aqueous ScCl2(H2O)-NHSc(OH)2(H2O) + F⁻ reaction (Sc–N cleavage, ScN cluster model), explicit solvation by 3 further H2O, 1 mol dm⁻³ etchant, mechanism in which the metal first coordinates the new ligand by B3LYP-D4/C-PCM (remark: this method missed its lab check; the metal has fewer neighbors than in many solids, so may react far more easily than its film; the metal may hold too few waters; ωB97M-V's barriers on metals are below measured ones; forms with a further bridge, which can be much lower, were left out) => ΔG at 25 °C from the lower to the upper of the two points defining the ωB97M-V barrier 64.2 kJ/mol
aqueous GeH2(SiH3)-SiH3 + F⁻ reaction (Ge–Si cleavage, SiGe cluster model), 1 M etchant, +4 explicit H2O, direct reaction, no adduct formed by B3LYP-D4/C-PCM (remark: this method missed its lab check; ωB97M-V's barriers for Ge and SiGe are far above those from measured etch rates) => ΔG at 25 °C from the lower to the upper of the two points defining the ωB97M-V barrier 175.4 kJ/mol
OH⁻/N(CH3)4⁺ attack on the Si–N bond of Si(OSiH3)(NH2)2–NHSiH3 (SiON cluster model) in water, 1 M pre-complexed etchant, +3 explicit H2O, associative route by B3LYP-D4/C-PCM (remark: this method missed its lab check; probably overstates the barrier, as another protonated group would leave first; ωB97M-V's Si-N barriers are far below those from measured etch rates) => ΔG at 25 °C from the lower to the upper of the two points defining the ωB97M-V barrier 53.0 kJ/mol
wet-etch step in which HF in water breaks the Si-O bond of the SiO2 cluster model Si(OH)3-OSi(OH)2F, 3 additional explicit water molecules, 1 M etchant, associative mechanism by B3LYP-D4/C-PCM (remark: this method missed its lab check) => ΔG at 25 °C from the lower to the upper of the two points defining the ωB97M-V barrier 47.9 kJ/mol
rupture of the Si–Cl bond of the post-halogen-etch silicon model cluster Si(SiH3)3–Cl by H3PO4(aq), 3 additional explicit water molecules, 1 M etchant, associative mechanism by B3LYP-D4/C-PCM (remark: this method missed its lab check; rough, as its top isn't a saddle) => ΔG at 25 °C from the lower to the upper of the two points defining the ωB97M-V barrier 58.8 kJ/mol
aqueous-phase water attack that cleaves the Si-O bond of a low-k carbon-doped oxide model (the Si(CH3)(OH)2-OSiH3 cluster), etchant at 1 mol/L, no additional explicit waters, associative path by B3LYP-D4/C-PCM (remark: this method missed its lab check) => ΔG at 25 °C from the lower to the upper of the two points defining the ωB97M-V barrier 160.5 kJ/mol
reaction of Ga(OH)F(H2O)–OGa(OH)2(H2O) (model compound for Ga2O3) with HF and the H3O⁺ ion that cleaves the Ga–O linkage in water, pathway with the new ligand coordinating to the metal first, 3 additional explicit waters, preformed etchant complex at 1 mol/L by B3LYP-D4/C-PCM (remark: this method missed its lab check; the metal has fewer neighbors than in many solids, so may react far more easily than its film; the metal may hold too few waters; ωB97M-V's barriers on metals are below measured ones; forms with a further bridge, which can be much lower, were left out) => ΔG at 25 °C from the lower to the upper of the two points defining the ωB97M-V barrier 26.8 kJ/mol
HCl-mediated oxidation of the Ge-H linkage of cluster GeH2(GeH3)-H (Ge model) by H2O2 in H2O, microsolvated by 3 additional waters, 1 M etchant with its components preassociated, oxidation in a single step by B3LYP-D4/C-PCM (remark: this method missed its lab check; B3LYP-D4 and ωB97M-V disagree, so the saddle may be misplaced; ωB97M-V's barriers for Ge and SiGe are far above those from measured etch rates) => ΔG at 25 °C from the lower to the upper of the two points defining the ωB97M-V barrier 98.2 kJ/mol